{"compound": "FeCoNi", "space_group": "Pnma", "system": "(001)-oriented surface, 7.4 Å film", "method": "PBEsol+DMFT", "highest long-lived on-site d-electron moment in the paramagnetic (PM) phase [Bohr magnetons]": 2.718, "largest instantaneous d-electron local moment [Bohr magnetons]": 2.867}
{"compound": "PdGeS3", "space_group": "Cmc21", "system": "two-dimensional crystal, 1 layer", "method": "PBEsol+DMFT", "highest long-lived on-site d-electron moment in the paramagnetic (PM) phase [Bohr magnetons]": 0.000, "largest instantaneous d-electron local moment [Bohr magnetons]": 0.837}
{"compound": "FeTaNbO6", "space_group": "Cm", "method": "PBEsol+DMFT", "highest long-lived on-site d-electron moment in the paramagnetic (PM) phase [Bohr magnetons]": 3.869, "largest instantaneous d-electron local moment [Bohr magnetons]": 3.889}
{"compound": "WVS3Se", "space_group": "Imm2", "method": "PBEsol+DMFT", "highest long-lived on-site d-electron moment in the paramagnetic (PM) phase [Bohr magnetons]": 0.526, "largest instantaneous d-electron local moment [Bohr magnetons]": 1.845}
{"compound": "Pd5Cd", "space_group": "C2/m", "method": "PBEsol+DMFT", "highest long-lived on-site d-electron moment in the paramagnetic (PM) phase [Bohr magnetons]": 0.070, "largest instantaneous d-electron local moment [Bohr magnetons]": 0.632, "quasiparticle mass enhancement": 1.119}
{"compound": "CrPt5", "space_group": "Cmmm", "system": "(010)-oriented surface, 11.7 Å film", "method": "PBEsol+DMFT", "highest long-lived on-site d-electron moment in the paramagnetic (PM) phase [Bohr magnetons]": 3.321, "largest instantaneous d-electron local moment [Bohr magnetons]": 3.601}
{"compound": "La2ZnVO6", "space_group": "R-3", "method": "PBEsol+DMFT", "highest long-lived on-site d-electron moment in the paramagnetic (PM) phase [Bohr magnetons]": 0.977, "largest instantaneous d-electron local moment [Bohr magnetons]": 1.530}
{"compound": "Ni2PO5", "space_group": "Fddd", "system": "S incorporated on the P sublattice, 1 in 4", "method": "PBEsol+DMFT", "highest long-lived on-site d-electron moment in the paramagnetic (PM) phase [Bohr magnetons]": 1.601, "largest instantaneous d-electron local moment [Bohr magnetons]": 1.754}
{"compound": "CrRhAs", "space_group": "P-62m", "system": "(10-10) surface, 5.5 Å film", "method": "PBEsol+DMFT", "remark": "not the ground state", "highest long-lived on-site d-electron moment in the paramagnetic (PM) phase [Bohr magnetons]": 4.214, "largest instantaneous d-electron local moment [Bohr magnetons]": 4.320}
{"compound": "RbMnSe2", "space_group": "I-4m2", "system": "(100)-oriented surface, 5.9 Å film", "method": "PBEsol+DMFT", "highest long-lived on-site d-electron moment in the paramagnetic (PM) phase [Bohr magnetons]": 4.339, "largest instantaneous d-electron local moment [Bohr magnetons]": 4.395}
{"compound": "MgHg2MnTe4", "space_group": "P-4m2", "method": "PBEsol+DMFT", "highest long-lived on-site d-electron moment in the paramagnetic (PM) phase [Bohr magnetons]": 4.818, "largest instantaneous d-electron local moment [Bohr magnetons]": 4.838}
{"compound": "MnCu2Ga", "space_group": "P4/mmm", "method": "PBEsol+DMFT", "highest long-lived on-site d-electron moment in the paramagnetic (PM) phase [Bohr magnetons]": 3.039, "largest instantaneous d-electron local moment [Bohr magnetons]": 3.285}
{"compound": "CoAu5InSn", "space_group": "Pm", "method": "PBEsol+DMFT", "highest long-lived on-site d-electron moment in the paramagnetic (PM) phase [Bohr magnetons]": 1.349, "largest instantaneous d-electron local moment [Bohr magnetons]": 1.735, "quasiparticle mass enhancement": 3.840}
{"compound": "Mo2V2STe7", "space_group": "P3m1", "method": "PBEsol+DMFT", "highest long-lived on-site d-electron moment in the paramagnetic (PM) phase [Bohr magnetons]": 0.827, "largest instantaneous d-electron local moment [Bohr magnetons]": 2.034}
{"compound": "Co5NiSe8", "space_group": "I-4m2", "method": "PBEsol+DMFT", "highest long-lived on-site d-electron moment in the paramagnetic (PM) phase [Bohr magnetons]": 0.505, "largest instantaneous d-electron local moment [Bohr magnetons]": 1.574}
{"compound": "NiB4O7", "space_group": "Cmcm", "method": "PBEsol+DMFT", "highest long-lived on-site d-electron moment in the paramagnetic (PM) phase [Bohr magnetons]": 1.878, "largest instantaneous d-electron local moment [Bohr magnetons]": 1.909}
{"compound": "Co7Pt6", "space_group": "R-3m", "system": "(10-11)-oriented surface, 4.0 Å film", "method": "PBEsol+DMFT", "highest long-lived on-site d-electron moment in the paramagnetic (PM) phase [Bohr magnetons]": 1.732, "largest instantaneous d-electron local moment [Bohr magnetons]": 1.948}
{"compound": "Ni2SiO4", "space_group": "Fd-3m", "system": "Ti substituting for Si, 1 in 4", "method": "PBEsol+DMFT", "highest long-lived on-site d-electron moment in the paramagnetic (PM) phase [Bohr magnetons]": 1.876, "largest instantaneous d-electron local moment [Bohr magnetons]": 1.909}
{"compound": "Sr2PdAg3Ga4", "space_group": "P-4m2", "method": "PBEsol+DMFT", "highest long-lived on-site d-electron moment in the paramagnetic (PM) phase [Bohr magnetons]": 0.006, "largest instantaneous d-electron local moment [Bohr magnetons]": 0.667, "quasiparticle mass enhancement": 1.002}
{"compound": "half-Heusler TiPtGe", "system": "Mo incorporated on the Ge sublattice, 12.5% Mo", "method": "PBEsol+DMFT", "highest long-lived on-site d-electron moment in the paramagnetic (PM) phase [Bohr magnetons]": 1.110, "largest instantaneous d-electron local moment [Bohr magnetons]": 2.080}
{"compound": "Fe5Pt4Ni7", "space_group": "Pmmm", "system": "Al incorporated on the Fe sublattice (site 2 of 3), 20% Al", "method": "PBEsol+DMFT", "highest long-lived on-site d-electron moment in the paramagnetic (PM) phase [Bohr magnetons]": 2.702, "largest instantaneous d-electron local moment [Bohr magnetons]": 2.878}
{"compound": "CuMnSnSe4", "space_group": "Imma", "system": "neutral Cu vacancy, 28-atom cell", "method": "PBEsol+DMFT", "highest long-lived on-site d-electron moment in the paramagnetic (PM) phase [Bohr magnetons]": 3.535, "largest instantaneous d-electron local moment [Bohr magnetons]": 3.719}
{"compound": "Ti4CoZn3", "space_group": "P4/mmm", "method": "PBEsol+DMFT", "highest long-lived on-site d-electron moment in the paramagnetic (PM) phase [Bohr magnetons]": 0.391, "largest instantaneous d-electron local moment [Bohr magnetons]": 1.745, "quasiparticle mass enhancement": 1.363}
{"compound": "FeIr3", "space_group": "P4/mmm", "system": "Be incorporated on the Ir sublattice (site 1 of 2), 1 in 24", "method": "PBEsol+DMFT", "highest long-lived on-site d-electron moment in the paramagnetic (PM) phase [Bohr magnetons]": 0.906, "largest instantaneous d-electron local moment [Bohr magnetons]": 2.070}
{"compound": "Cu3AsS4", "space_group": "P-43m", "system": "Mn incorporated on the Cu sublattice, 1 in 12", "method": "PBEsol+DMFT", "highest long-lived on-site d-electron moment in the paramagnetic (PM) phase [Bohr magnetons]": 4.310, "largest instantaneous d-electron local moment [Bohr magnetons]": 4.371}
{"compound": "FeIr6Ga5", "space_group": "C2/m", "system": "Pd incorporated on the Ir sublattice (next to 1 Fe and 7 Ga), 1 in 12", "method": "PBEsol+DMFT", "highest long-lived on-site d-electron moment in the paramagnetic (PM) phase [Bohr magnetons]": 2.804, "largest instantaneous d-electron local moment [Bohr magnetons]": 2.959}
{"compound": "PtNiO2", "space_group": "R-3m", "system": "(11-20) surface, 4.3 Å film", "method": "PBEsol+DMFT", "remark": "not the ground state", "highest long-lived on-site d-electron moment in the paramagnetic (PM) phase [Bohr magnetons]": 1.767, "largest instantaneous d-electron local moment [Bohr magnetons]": 1.848}
{"compound": "MgVO2", "space_group": "I41/amd", "method": "PBEsol+DMFT", "highest long-lived on-site d-electron moment in the paramagnetic (PM) phase [Bohr magnetons]": 2.888, "largest instantaneous d-electron local moment [Bohr magnetons]": 2.967}
{"compound": "MnPb2", "space_group": "I4/mcm", "method": "PBEsol+DMFT", "remark": "not the ground state", "highest long-lived on-site d-electron moment in the paramagnetic (PM) phase [Bohr magnetons]": 3.335, "largest instantaneous d-electron local moment [Bohr magnetons]": 3.515}
{"compound": "Mg6CoNiO8", "space_group": "P4/mmm", "system": "neutral O vacancy (next to 6 Mg), 32-atom cell", "method": "PBEsol+DMFT", "highest long-lived on-site d-electron moment in the paramagnetic (PM) phase [Bohr magnetons]": 2.875, "largest instantaneous d-electron local moment [Bohr magnetons]": 2.897}
{"compound": "molybdenite (molybdenum disulfide)", "space_group": "P63/mmc", "system": "La incorporated on the Mo sublattice, 1 in 8", "method": "PBEsol+DMFT", "highest long-lived on-site d-electron moment in the paramagnetic (PM) phase [Bohr magnetons]": 0.436, "largest instantaneous d-electron local moment [Bohr magnetons]": 1.787}
{"compound": "YFe2GeP", "space_group": "I4mm", "system": "(100)-oriented surface, 3.9 Å film", "method": "PBEsol+DMFT", "highest long-lived on-site d-electron moment in the paramagnetic (PM) phase [Bohr magnetons]": 1.145, "largest instantaneous d-electron local moment [Bohr magnetons]": 1.975, "quasiparticle mass enhancement": 2.709}